Calculated properties

- hexagonal GeO2, pair made of Si at the Ge position and Y at the Ge position, charge 0, spin 1/2, about C1 symmetry, nucleus: Ge with 4 O at 1.73 to 1.74 Å, 4.42 Å from the atom with the most spin: PBEsol on HSE06 geometries (remark: a lower, rearranged state exists) nuclear quadrupole coupling constant CQ of ⁷³Ge 6.89 MHz, Voronoi spin population of the atom 0.000 electrons
- wurtzite AlN in P63mc, Ge on Al's site next to Ge on Al's site, charge -1, spin 1/2, about Cs symmetry, nucleus: Ge with 3 N at 2.02 to 2.04 Å, part of the defect, 2.81 Å from the atom with the most spin: PBEsol on HSE06 geometries (remark: this charge is never the stable one) nuclear quadrupole coupling constant CQ of ⁷³Ge 38.0 MHz, Voronoi spin population of the atom 0.089 electrons
- wurtzite GaN in P63mc, Ge on Ga's site next to Mn on Ga's site, charge 0, spin 5/2, about C1 symmetry, nucleus: Ge with 4 N at 1.83 to 1.89 Å, part of the defect, 3.21 Å from the atom with the most spin: DD-PBE0 on HSE06 geometries nuclear quadrupole coupling constant CQ of ⁷³Ge 16.7 MHz, Voronoi spin population of the atom 0.012 electrons
- sapphire (Al2O3), pair made of C at the O position and Ge at the Al position, charge +1, spin 1, about C1 symmetry, nucleus: Ge with 1 C at 1.86 Å and 5 O at 1.86 to 2.03 Å, part of the defect, 1.86 Å from the atom with the most spin: DD-PBE0 on HSE06 geometries nuclear quadrupole coupling constant CQ of ⁷³Ge 73.8 MHz, Voronoi spin population of the atom 0.005 electrons